[r²SCAN on HSE06 geometries] α-Al2O3 (space group R-3c), Cd on Al's site, charge 0, spin 1/2, about C1 symmetry, nucleus: O with 3 Al at 1.81 to 1.93 Å and 1 Cd at 2.06 Å, 2.99 Å from the atom with the most spin (remark: in a test radical the isotropic part was over 25% off the all-electron value): a_iso(¹⁷O) = -5.71 MHz, ¹⁷O anisotropic HFCC A_aniso (A∥ = A_iso + 2A_aniso) = -9.81 MHz
[HSE06 hybrid DFT] hexagonal La₂O₃ (space group P3̄m1), Hᵢ–Ge_La complex, charge +1, spin 1/2, about Cs symmetry, nucleus: O with 1 Ge at 1.93 Å and 3 La at 2.53 to 2.58 Å, 1.93 Å from the atom with the most spin, mean of 2 alike (remark: this charge is never the stable one): a_iso(¹⁷O) = -107 MHz, ¹⁷O anisotropic HFCC A_aniso (A∥ = A_iso + 2A_aniso) = -21.7 MHz, ¹⁷O quadrupolar coupling constant CQ = -4.60 MHz, asymmetry of the EFG tensor = 0.13, spin-up minus spin-down electron count in the atom's Voronoi cell = 0.146 electrons, site-projected net spin of s character (PAW sphere) = 0.013 electrons
[r²SCAN on HSE06 geometries] rock-salt MgO, Na_Mg–Li_Mg complex, charge -1, spin 1/2, about Cs symmetry, nucleus: O with 5 Mg at 2.07 to 2.10 Å and 1 Li at 2.14 Å, 3.07 Å from the atom with the most spin, mean of 2 alike (remark: HSE06, which gave the structure, may spread the hole too far; in a test radical the isotropic part was over 25% off the all-electron value): a_iso(¹⁷O) = -2.91 MHz, ¹⁷O anisotropic HFCC A_aniso (A∥ = A_iso + 2A_aniso) = -4.93 MHz
[DD-PBE0 on HSE06 geometries] cassiterite (SnO₂), point defect Ca_Sn, charge +1, spin 3/2, about Cs symmetry, nucleus: O with 3 Sn at 2.04 to 2.12 Å, 2.8 Å from the atom with the most spin, mean of 2 alike (remark: the ground state is unsure): a_iso(¹⁷O) = -1.57 MHz, ¹⁷O anisotropic HFCC A_aniso (A∥ = A_iso + 2A_aniso) = 1.64 MHz, ¹⁷O quadrupolar coupling constant CQ = 6.32 MHz, spin-up minus spin-down electron count in the atom's Voronoi cell = 0.050 electrons
[r²SCAN on HSE06 geometries] ZrSiO4 (space group I41/amd), P on Si's site next to a vacancy of Si, charge 0, spin 1/2, about Cs symmetry, nucleus: O with 1 O at 1.30 Å and 2 Zr at 2.15 to 2.85 Å, with the most spin, mean of 2 alike (remark: in a test radical the isotropic part was over 25% off the all-electron value): a_iso(¹⁷O) = -64.8 MHz, ¹⁷O anisotropic HFCC A_aniso (A∥ = A_iso + 2A_aniso) = -85.8 MHz
[PBEsol on HSE06 geometries] cubic Y₂O₃, Oᵢ–Ge_Y complex, charge +2, spin 1/2, on the Y site with 6 O at a mean 2.28 Å, about C1 symmetry, nucleus: O with 1 O at 1.44 Å and 3 Y at 2.25 to 2.39 Å, 3.45 Å from the atom with the most spin: a_iso(¹⁷O) = -1.96 MHz, ¹⁷O anisotropic HFCC A_aniso (A∥ = A_iso + 2A_aniso) = -11.6 MHz, ¹⁷O quadrupolar coupling constant CQ = -17.3 MHz, spin-up minus spin-down electron count in the atom's Voronoi cell = 0.065 electrons
[r²SCAN on HSE06 geometries] ferroelectric orthorhombic HfO₂, N_O–Mg_Hf complex, charge +2, spin 1/2, on the O site with 3 Hf at a mean 2.10 Å, about C1 symmetry, nucleus: O with 4 Hf at 2.10 to 2.34 Å, 3.63 Å from the atom with the most spin (remark: the electron may be partly the host's own; in a test radical the isotropic part was over 25% off the all-electron value): a_iso(¹⁷O) = -3.62 MHz, ¹⁷O anisotropic HFCC A_aniso (A∥ = A_iso + 2A_aniso) = -1.60 MHz
[DD-PBE0 on HSE06 geometries] monoclinic ZrO2 (space group P21/c), vanadium (V, which isn't a vacancy) on Zr's site, charge 0, spin 1/2, about C1 symmetry, nucleus: O with 1 V at 1.76 Å and 2 Zr at 2.27 to 2.28 Å, 1.76 Å from the atom with the most spin: a_iso(¹⁷O) = 7.57 MHz, ¹⁷O anisotropic HFCC A_aniso (A∥ = A_iso + 2A_aniso) = 3.42 MHz, ¹⁷O quadrupolar coupling constant CQ = -1.73 MHz, spin-up minus spin-down electron count in the atom's Voronoi cell = -0.043 electrons
[DD-PBE0 on HSE06 geometries] HfSiO4 (space group I41/amd), Ni on Hf's site, charge 0, spin 1, about C1 symmetry, nucleus: O with 1 Si at 1.61 Å, 1 Ni at 2.05 Å and 1 Hf at 2.21 Å, 2.05 Å from the atom with the most spin: a_iso(¹⁷O) = -24.0 MHz, ¹⁷O anisotropic HFCC A_aniso (A∥ = A_iso + 2A_aniso) = -3.50 MHz, ¹⁷O quadrupolar coupling constant CQ = 3.29 MHz, spin-up minus spin-down electron count in the atom's Voronoi cell = 0.030 electrons
[r²SCAN on HSE06 geometries] tetragonal GeO₂, v_O–Ga_Ge complex, charge 0, spin 1/2, about Cs symmetry, nucleus: O with 2 Ge at 1.86 to 1.88 Å and 1 Ga at 1.89 Å, 1.86 Å from the atom with the most spin (remark: this charge is never the stable one; in a test radical the isotropic part was over 25% off the all-electron value): a_iso(¹⁷O) = -127 MHz, ¹⁷O anisotropic HFCC A_aniso (A∥ = A_iso + 2A_aniso) = -11.5 MHz
[r²SCAN on HSE06 geometries] ordered Hf₀.₅Zr₀.₅O₂ (space group Pc), point defect Sb_Hf, polar orthorhombic phase, Hf and Zr in alternate (001) planes, charge 0, spin 1/2, about C1 symmetry, nucleus: O with 2 Zr at 2.11 to 2.23 Å, 1 Hf at 2.19 Å and 1 Sb at 2.33 Å, 2.33 Å from the atom with the most spin (remark: this charge is never the stable one; in a test radical the isotropic part was over 25% off the all-electron value): a_iso(¹⁷O) = -55.2 MHz, ¹⁷O anisotropic HFCC A_aniso (A∥ = A_iso + 2A_aniso) = -14.3 MHz
[PBEsol on HSE06 geometries] β-Ga2O3 (space group C2/m), Al on Ga's site next to Be on Ga's site, charge +1, spin 1, on the Ga site with 4 O at a mean 1.84 Å and the Ga site with 6 O at a mean 2.00 Å, about C1 symmetry, nucleus: O with 3 Ga at 1.87 to 1.98 Å, 4.65 Å from the atom with the most spin: a_iso(¹⁷O) = -15.8 MHz, ¹⁷O anisotropic HFCC A_aniso (A∥ = A_iso + 2A_aniso) = -19.1 MHz, ¹⁷O quadrupolar coupling constant CQ = 1.28 MHz, spin-up minus spin-down electron count in the atom's Voronoi cell = 0.239 electrons